Calculated properties

compound & symmetry & system & method & remark & work function Φ [eV] \\
\hline
φ-AgIn2 & - & (101)-oriented surface, 6.7 Å thin film & DFT (PBE) & - & 3.97 \\
NiAs-type vanadium monophosphide & P6_3/mmc, hexagonal & (10-10)-oriented surface, 5.3 Å thin film & r2SCAN meta-GGA & - & 4.96 \\
PdGe (palladium monogermanide) & - & slab model of the (001) surface, ~10 Å thick & rVV10 & - & 4.70 \\
D03 triiron silicide & - & (110)-oriented surface, 9.9 Å thin film & DFT (PBE) & - & 4.72 \\
NiAl (nickel monoaluminide) & - & slab model of the (110) surface, ~8 Å thick & DFT (PBE) & - & 4.73 \\
PtCo2Si6 & Immm, orthorhombic & (001)-oriented surface, 17.3 Å thin film & vdW-DF-cx & - & 4.80 \\
Co2Cu & P2/m, monoclinic & (001)-oriented surface, 6.1 Å thin film & r²SCAN+rVV10 & - & 4.98 \\
CoAuSi2 & Pmn21 & (100) surface, 3.5 Å film & DFT (PBEsol) & - & 4.81 \\
GaS (gallium monosulfide) & - & neutral gallium monovacancy (VGa) in a sheet, calculated in a cell of 36 atoms & DFT (PBE) & doubtful & 6.31 \\
MoP & P-6m2 & (11-20) surface, 9.7 Å film & DFT (PBE) & - & 4.57 \\
NiCu2 & C2/m, monoclinic & (100)-oriented surface, 15.2 Å thin film & DFT-LDA & - & 4.37 \\
TaNbC2 & R-3m, rhombohedral & (11-20)-oriented surface, 6.3 Å thin film & DFT (PBE) & - & 4.11 \\